Simulation summary

crystal  case  functional  remark  integrated IR intensity of a single line as high as the loss peak, per cell [km/mol]
otherwise H-passivated (110) surface of Si  loss peak (mostly the Si-H stretch of SiH bonded to three Si) in the infrared difference spectrum (after less before, reacting groups only, field normal to the surface, 20 cm-1 line width) of the step PH3(g) → PH2* + H* (at two bonded surface atoms (bare Ge and bare Ge)), 1.3 nm² cell  r2SCAN+rVV10  not checked against measurements; the product may have lower forms  23
SiO<sub>2</sub>(101) (α-cristobalite, 4.9 single silanols/nm²)  loss peak (mostly the O-H stretch of hydrogen-bonded OH bonded to Si; the lower in wavenumber of 2 such) in the infrared difference spectrum (after less before, reacting groups only, field normal to the surface, 20 cm-1 line width) of the step Hf-O-H* + InMe3 → Hf-O-InMe2* + CH4 (earlier: HfCl4 binds at O-H and loses Cl as HCl, then H2O replaces the grafted group's Cl with OH, releasing HCl (three times)), 1.6 nm² cell  r2SCAN+rVV10  not checked against measurements; the product may have lower forms  67
otherwise H-passivated (110) surface of Ge  loss peak (mostly the Ge-H stretch of GeH bonded to three Ge) in the infrared difference spectrum (after less before, reacting groups only, field normal to the surface, 20 cm-1 line width) of the step GeH4(g) → GeH3* + H* (at two bonded surface atoms (bare Ge and bare Ge)), 1.4 nm² cell  r2SCAN+rVV10  not checked against measurements; the product may have lower forms  17
pristine Ru(0001) slab  loss peak (mostly the antisymmetric C-H stretch of CH3 bonded to C) in the infrared difference spectrum (after less before, reacting groups only, field normal to the surface, 20 cm-1 line width) of the step ZnEt* → Zn* + Et* (earlier: ZnEt2 dissociates at its bond to Et), 1.0 nm² cell  r2SCAN+rVV10  not checked against measurements; the product may have lower forms  20
amorphous InGaZnO4 with 6.9 OH per nm²  loss peak (mostly the symmetric C-H stretch of CH3 bonded to C) in the infrared difference spectrum (after less before, reacting groups only, field normal to the surface, 20 cm-1 line width) of the step O-H* + O-ZnEt* → (O)2Zn* + C2H6 (earlier: ZnEt2 binds at O-H and loses Et as C2H6), 1.2 nm² cell  r2SCAN+rVV10  not checked against measurements; one small patch, and a learned potential made the glass; the product may have lower forms  4.4
pristine Mo(110) slab  loss peak (mostly the C-H stretch of CH3 bonded to C; the lower in wavenumber of 2 such) in the infrared difference spectrum (after less before, reacting groups only, field normal to the surface, 20 cm-1 line width) of the step Et* + H* → C2H6 (earlier: C2H6 dissociates at a bond to H), 1.1 nm² cell  r2SCAN+rVV10  not checked against measurements; the product may have lower forms  9.9
hydroxylated monoclinic HfO2(001), with 7.6 bridging OH per nm²  loss peak (mostly the O-H stretch of OH bonded to two Hf) in the infrared difference spectrum (after less before, reacting groups only, field normal to the surface, 20 cm-1 line width) of the step O-H* + MoO2Cl2 → O-MoO2Cl* + HCl, 1.1 nm² cell  r2SCAN+rVV10  not checked against measurements; the product may have lower forms  26